Calculated properties

We ran r2SCAN on ordered In0.25Al0.75N (space group #8) and found that its pressure derivative of the band gap is 27.3 meV/GPa, its calculated volumetric deformation potential of the energy gap is -5.16 eV, its calculated change in the smallest direct energy gap per unit volumetric strain is -5.16 eV and its modulus of hydrostatic compression is 189 GPa.

We ran r2SCAN+rVV10 on PtGeO4 (space group #12) and found that its pressure derivative of the band gap is -6.6 meV/GPa, its calculated volumetric deformation potential of the energy gap is 0.29 eV, its calculated change in the smallest direct energy gap per unit volumetric strain is 0.08 eV and its modulus of hydrostatic compression is 44.6 GPa.

We ran r2SCAN+U on Co2Fe3VP6O24 (space group #1) and found that its pressure derivative of the band gap is -22.8 meV/GPa, its calculated volumetric deformation potential of the energy gap is 3.22 eV, its calculated change in the smallest direct energy gap per unit volumetric strain is 3.17 eV, its slope of ln(magnetic moment) vs. ln(volume) is 0.04 and its modulus of hydrostatic compression is 142 GPa.

We ran r2SCAN+rVV10 on Zn2MnTe3 (space group Cc) and found that its pressure derivative of the band gap is -35.8 meV/GPa, its calculated volumetric deformation potential of the energy gap is 1.74 eV, its slope of ln(magnetic moment) vs. ln(volume) is 0.15 and its modulus of hydrostatic compression is 48.6 GPa.

When C6H11Cd2Cl5N2O3 (space group #2) is calculated with r2SCAN+rVV10, the pressure derivative of the band gap is 60.3 meV/GPa, the calculated volumetric deformation potential of the energy gap is -1.02 eV, the calculated change in the smallest direct energy gap per unit volumetric strain is -1.01 eV and the modulus of hydrostatic compression is 17.0 GPa.

We ran r2SCAN on magnesium perchlorate (space group #14) and found that its pressure derivative of the band gap is 99.1 meV/GPa, its calculated volumetric deformation potential of the energy gap is -3.20 eV, its calculated change in the smallest direct energy gap per unit volumetric strain is -3.70 eV and its modulus of hydrostatic compression is 32.3 GPa.

We ran r2SCAN+rVV10 on C12H8CuN5S2 (space group #2) and found that its pressure derivative of the band gap is -45.5 meV/GPa, its calculated volumetric deformation potential of the energy gap is 0.54 eV, its calculated change in the smallest direct energy gap per unit volumetric strain is 0.54 eV and its modulus of hydrostatic compression is 11.9 GPa.

We ran r2SCAN+U on InMnTeO6 (space group #7) and found that its pressure derivative of the band gap is 5.7 meV/GPa, its calculated volumetric deformation potential of the energy gap is -0.98 eV, its calculated change in the smallest direct energy gap per unit volumetric strain is -1.67 eV, its slope of ln(magnetic moment) vs. ln(volume) is 0.21 and its modulus of hydrostatic compression is 171 GPa.

We ran r2SCAN on CoSrOSe (space group #186) and found that its pressure derivative of the band gap is -24.5 meV/GPa, its calculated volumetric deformation potential of the energy gap is 1.54 eV, its calculated change in the smallest direct energy gap per unit volumetric strain is 1.34 eV, its slope of ln(magnetic moment) vs. ln(volume) is 0.18 and its modulus of hydrostatic compression is 62.7 GPa.

We ran r2SCAN+rVV10 on CAs2O5 (space group #1) and found that its pressure derivative of the band gap is -87.7 meV/GPa, its calculated volumetric deformation potential of the energy gap is 1.95 eV, its calculated change in the smallest direct energy gap per unit volumetric strain is 1.27 eV and its modulus of hydrostatic compression is 22.2 GPa.

We ran r2SCAN on CsLi2O3H3 (space group #11) and found that its pressure derivative of the band gap is 240 meV/GPa, its calculated volumetric deformation potential of the energy gap is -6.17 eV, its calculated change in the smallest direct energy gap per unit volumetric strain is -6.17 eV and its modulus of hydrostatic compression is 25.7 GPa.

We ran r2SCAN on CdBaAsF (space group #129) and found that its pressure derivative of the band gap is -2.9 meV/GPa, its calculated volumetric deformation potential of the energy gap is 0.14 eV, its calculated change in the smallest direct energy gap per unit volumetric strain is 0.14 eV and its modulus of hydrostatic compression is 48.5 GPa.

We ran r2SCAN on RbBF4 (space group Pnma) and found that its pressure derivative of the band gap is 248 meV/GPa, its calculated volumetric deformation potential of the energy gap is -5.00 eV, its calculated change in the smallest direct energy gap per unit volumetric strain is -5.24 eV and its modulus of hydrostatic compression is 20.2 GPa.

When NaLaSe2O6 (space group #14) is calculated with r2SCAN, the pressure derivative of the band gap is -1.2 meV/GPa, the calculated volumetric deformation potential of the energy gap is 0.06 eV, the calculated change in the smallest direct energy gap per unit volumetric strain is -0.17 eV and the modulus of hydrostatic compression is 54.4 GPa.

We ran r2SCAN on AuAlS2 (space group R-3m) and found that its pressure derivative of the band gap is -31.2 meV/GPa, its calculated volumetric deformation potential of the energy gap is 2.44 eV, its calculated change in the smallest direct energy gap per unit volumetric strain is 1.35 eV and its modulus of hydrostatic compression is 78.2 GPa.

When Nb3O7F (space group #65) is calculated with r2SCAN, the pressure derivative of the band gap is 9.5 meV/GPa, the calculated volumetric deformation potential of the energy gap is -2.23 eV, the calculated change in the smallest direct energy gap per unit volumetric strain is -3.26 eV and the modulus of hydrostatic compression is 235 GPa.